DFT results

HSE06 run on BN (F-43m, cubic), (O(N) + C(B)) complex, charge -1, spin 1/2, about Cs symmetry, nucleus: O with 3 B at 1.46 to 1.52 Å, part of the defect, 2.1 Å from the atom with the most spin finished: oxygen-17 hyperfine interaction tensor eigenvalue closest to zero = -36.5 MHz, intermediate-magnitude principal value of the ¹⁷O hyperfine tensor = -36.6 MHz, largest-magnitude principal value of the ¹⁷O hyperfine tensor = -68.3 MHz, core correction A1c to the ¹⁷O Fermi-contact hyperfine coupling = 7.64 MHz
r²SCAN+rVV10 run on (001)-oriented monoclinic HfO2 after surface hydroxylation (7.6 × 10¹⁴ OH/cm² in bridging sites), surface Hf atom (bonded to 6 O, and to F of the adsorbate; 1.1 Å below the adsorbate-free surface's top heavy atom) beside intact adsorbed MoF6, 0.95 nm⁻² coverage (remark: at best metastable, as a reacted form is lower) finished: length of the shortest hafnium–oxygen bond = 2.04 angstrom, maximum Hf–O bond length = 2.23 angstrom, Hf(surface)-F(adsorbate) bond distance = 2.16 angstrom
LAK on r²SCAN geometries run on amorphous InGaO_x (In/Ga = 1/2), O atom (bonded to 3 In and 1 Ga; 3.68 Å from the defect) at an O vacancy holding two H (charge +2; as one H on metal and a hydroxyl; the missing O was bonded to 3 Ga; nearest metals Ga at 1.8 Å, Ga at 2.3 Å, Ga at 2.7 Å, Ga at 3.0 Å and Ga at 3.0 Å) (remark: such values missed their lab check; a learned potential made the glass) finished: ¹⁷O quadrupolar coupling constant C_Q = 1.71 MHz
r²SCAN+rVV10 run on unsupported 6-cation-layer (111) slab cleaved from ferroelectric o-Hf0.5Zr0.5O2 (Pca21), polar axis c, Hf and Zr in alternate planes, with 1 × (OH⁻ added on the positive face and H⁺ added on the negative face), doped with 1 Ge for Hf per 45 Å² cell, dopants in the outermost cation layer at the polarization's negative face (remark: this method missed its lab check; includes a lasting rearrangement of the host) finished: Ge segregation energy relative to the film centre, negative when favourable = -0.648 eV per Ge
HSE06 on r²SCAN geometries run on amorphous GaZnO_x (Ga/Zn = 1/1), O atom (bonded to 1 Ga and 3 Zn; 3.33 Å from the defect) at interstitial H (charge +1; as a hydroxyl; nearest metals Zn at 2.5 Å, Ga at 2.5 Å, Ga at 2.5 Å, Ga at 2.6 Å and Zn at 2.8 Å) (remark: such values missed their lab check; a learned potential made the glass; includes a lasting rearrangement of the glass) finished: ¹⁷O quadrupolar coupling constant C_Q = -3.44 MHz
rev-vdW-DF2//r²SCAN+rVV10 run on dimerized Ge(100)-(2×1) with one terminal Ge-H bond per dimer atom, etch step (*Ge)GeF3 + HF(g) + NH3(g) → *GeH + GeF4(g) + NH3(g) (HF breaking the last Ge-Ge back bond, with NH3 as the proton's relay; once the site has reacted with 2 HF), supercell cross-section 1.28 nm² (remark: r2SCAN+rVV10 missed its lab check on barriers; a higher saddle may lie on the way; the saddle covers only part of the step) finished: reaction barrier measured from the adsorbed initial state = 1.54 eV, transition-state energy relative to the separated reactants = 0.37 eV, overall energy barrier (largest increase from any state to a subsequent one, including desorption) = 1.74 eV
r²SCAN+rVV10 run on scandium and phosphorus co-doped tetragonal-phase HfO2 (P42/nmc), at 3.12% and 3.12% of cation sites, respectively, zero pressure, one Hf30ScPO64 SQS (remark: this method missed its lab check) finished: energy relative to the polar o-phase (Pca2_1) = -2.5 meV per formula unit
r2SCAN run on GaAs (F-43m, cubic), Ga vacancy in the core of the Ga-core 90° Lomer dislocation, Burgers vector 1/2⟨110⟩, line along ⟨110⟩, glide plane (001), core structure: 5/7 ring, one defect per 16.0 Å of line (remark: this method missed its lab check in Si; may be much too strong, as the cell's other dislocations add to the shear; includes the potential of a charged line, which depends on the cell; the crystal between the cell's cores is strongly sheared; a neighbour fills the vacancy at the core or in the bulk) finished: Eb to the dislocation (q = +3, Eb > 0 attractive) = 2.60 eV, Eb to the dislocation (q = +1, Eb > 0 attractive) = 1.50 eV, Eb to the dislocation (q = -1, Eb > 0 attractive) = 0.90 eV, Eb to the dislocation (q = -2, Eb > 0 attractive) = 0.73 eV, Eb to the dislocation (q = -3, Eb > 0 attractive) = 0.51 eV
r²SCAN molecular dynamics run on β-Si3N4(0001), bare and reconstructed, one impact of a neutral 25 eV Ar atom, impinging along the normal, 0.1 Å off the middle of the widest gap between top atoms, lateral distances 0.24 Å to N sitting 1.7 Å below the top and 1.54 Å to Si sitting 1.9 Å below the top, 0 K slab (remark: not checked against measurements; one trajectory, not a mean) finished: final count N_broken of broken slab bonds = 0.00
rev-vdW-DF2 run on single Ta adatom on the bare W termination of WC(0001) (remark: the same calculation in r2SCAN+rVV10 missed its lab check on barriers) finished: activation energy for adatom hopping along the easiest direction = 0.391 eV
r²SCAN+rVV10 run on amorphous LaAlO3, reaction Al-O + H2O → Al-OH + H-O of one molecule with one Al-O bond, at one 1.76 Å bond picked for a low transition state and for a low product, with the attacked Al bonded to 4 O, and the leaving O to 2 Al and 1 La at angles of 95° and 121° to the bond, before the molecule comes (remark: a learned potential made the glass) finished: Bader effective charge of the Al being attacked = 2.46 e, Bader charge q(O) of the leaving atom = -1.63 e
r2SCAN run on amorphous Ga-Zn oxide (Ga:Zn = 5:1), Zn atom (bonded to 5 O; to 4 O without the defect; 3.83 Å from the defect) at an O vacancy holding one H (charge -1; as H on metal; the missing O was bonded to 3 Ga; nearest metals Ga at 1.8 Å, Ga at 1.8 Å, Ga at 2.5 Å, Ga at 3.4 Å and Ga at 3.7 Å) (remark: not checked against measurements; a learned potential made the glass; metals trap two of the electrons; without the cell's charged background, about 0.2 eV higher per unit of positive charge; with the core hole its sign may differ) finished: initial-state contribution to the Zn 1s binding energy shift from the average over Zn atoms in the defect-free film = -0.11 eV, initial-state contribution to the Zn 1s binding energy shift, referenced to the same atom with no defect present = 0.07 eV
harmonic transition-state theory on rev-vdW-DF2 run on the reaction Ti(CH3)Cl3* → TiCl3* + CH3* on Si-terminated C54-TiSi2(111) precovered with 17.6 H per nm², 1.36 nm² cell (remark: this method missed its lab check on clean surfaces' barriers; the surface itself rearranges; the layer rearranges into a higher form than its reference, and a lower one may exist; it may split as it lands; the layer has a lower arrangement that the search missed; the barrier may be far too high, as the path may not begin at the reactant's lowest pose; the search may have missed a lower arrangement of the layer; may include a further rebuilding of the surface; only an estimate, as no saddle converged; may be too fast, as any rise to the separated fragments isn't counted) finished: decadic logarithm of the forward rate coefficient in s⁻¹ at 200 °C = 5.0, decadic logarithm of the forward rate coefficient in s⁻¹ at 300 °C = 6.4, decadic logarithm of the forward rate coefficient in s⁻¹ at 400 °C = 7.4
r²SCAN+rVV10//rev-vdW-DF2 run on reaction Mo((CH3)3CN)2(N(CH3)2)2* → Mo((CH3)3CN)2(CH3NCH2)(N(CH3)2)* + H* on Mo(321) precovered with 1.8 (CH3)3CN per nm², cell cross-section 1.67 nm^2 (remark: the same calculation in rev-vdW-DF2 missed its lab check on clean surfaces' barriers; the clean surface's value is doubtful) finished: transition-state destabilization relative to the clean surface, both energies referenced to the gas (positive = less stable) = 1.12 eV
RPBE run on one adsorbed magnesium atom at a step with a triangular microfacet (B type) on the (111) surface of platinum (remark: the same calculation in r2SCAN+rVV10 missed its lab check on barriers) finished: upper-terrace diffusion barrier (hopping) = 0.125 eV, ES barrier for descent by hopping, E_saddle(step) − E_saddle(terrace) = 0.375 eV
rev-vdW-DF2 run on reaction H2* → 2 H* on Si-terminated tetragonal WSi2(112) precovered with 14.5 Si per nm², cell cross-section 1.24 nm^2 (remark: not checked against measurements; the surface itself rearranges; the layer rearranges into a lower form than its reference; an adsorbed state may be short-lived; the search may have missed a lower arrangement of the layer) finished: ΔE_rxn (species adsorbed separately) = -1.15 eV
r²SCAN+rVV10 run on ZrSSe/HfSe2 heterobilayer (ZrSSe on top, Se-Zr-S from the bottom) with the top layer slid 5/6 of the long cell diagonal from AbC CbA stacking, heterostructure strained to a common lattice, labels start at the bottom plane, capital letters mark anions, AbC AcB stacking sits at 1/3 (remark: not checked against measurements) finished: total energy relative to the AbC AcB stacking = 41.31 meV per unit cell, spacing of the atomic planes bounding the van der Waals gap = 3.484 angstrom, Δφ (electrostatic potential in vacuum, above minus below) = 31.9 mV
RPBE on rescaled rev-vdW-DF2 geometries run on single Hf-for-Sc substitution in the terminating Sc plane of ScSi(010), axes c < a < b (remark: the same calculation in rev-vdW-DF2 missed its lab check on pure metals; run without spin, though it may be magnetic; reference state: run without spin, though it may be magnetic) finished: impurity segregation energy, E(this site) − E(same site type 4.8 Å deep) = 0.69 eV
r²SCAN on HSE06 geometries run on ordered Hf0.5Zr0.5O2 (Pc, monoclinic), (V(O) + Ta(Hf)) complex, polar orthorhombic phase, Hf and Zr in alternate (001) planes, charge -2, spin 1/2, on the O site with 1 Hf and 2 Zr at a mean 2.11 Å, about C1 symmetry, nucleus: O with 2 Zr at 2.03 to 2.16 Å and 1 Hf at 2.09 Å, 3.61 Å from the atom with the most spin finished: ∫(ρ↑ − ρ↓) dV over the atom's Voronoi cell = 0.026 electrons
DD-r²SCAN run on wurtzite BeO (P6_3mc, hexagonal), F(O), spin magnetic moments of 1 and 0 μB in charge states -2 and -3, respectively, metastable in charge state -2 (remark: it has rearranged away from the named sites; one charge is never the lowest (negative U); one vibration describes it poorly; such values missed their lab check) finished: SHR in charge state -2, from the geometry of charge state -3 = 45, effective phonon energy at charge -2, -2/-3 configuration coordinate = 49 meV, SHR in charge state -3, from the geometry of charge state -2 = 40, effective phonon energy at charge -3, -2/-3 configuration coordinate = 49 meV, emission FWHM at 0 K for hole capture in charge state -3 = 0.65 eV
PBE0-D3(BJ) on r²SCAN+rVV10 geometries run on SiOₓ glass (x = 1.5, simulated as Si44O66), reaction Si-O + NH3 → Si-NH2 + H-O of one molecule with one Si-O bond, one reaction site chosen for its low-lying saddle point, scissile bond 1.63 Å, target Si with a first shell of 3 O and 1 Si, leaving O shared by 2 Si at an angle of 157° (remark: the same calculation in r2SCAN+rVV10 missed its lab check on reaction energies; the glass is a bond-switching model) finished: reaction energy ΔE referenced to the isolated molecule and the bare glass, negative if favorable = 0.59 eV
rev-vdW-DF2 run on adsorbate-free Ru(0001), band of the antisymmetric Ti-Cl stretch of Cl bonded to Ru and Ti (one mode per cell) at the reacting site after the step TiCl3* → TiCl2* + Cl* (earlier: TiCl4 dissociates at its bond to Cl), supercell cross-section 1.0 nm² (remark: the product may have lower forms) finished: average interatomic distance in the bonds that stretch = 2.335 angstrom
DD-PBE0 run on interstitial O in non-crystalline Ga2O3, Fermi level at the conduction band edge, relative to ½O2 (remark: a learned potential made the glass; not checked against measurements, and a related check on crystals missed) finished: site-to-site standard deviation of the formation energy in charge state -2 = 0.38 eV
PBE0-D3(BJ)//ωB97X-D3(BJ) run on gas-phase ligand exchange via proton transfer Ga(C2H5)3 + CH3C(O)OH → Ga(CH3C(O)O)(C2H5)2 + C2H6 finished: ΔrH(298 K) = -163.0 kJ mol⁻¹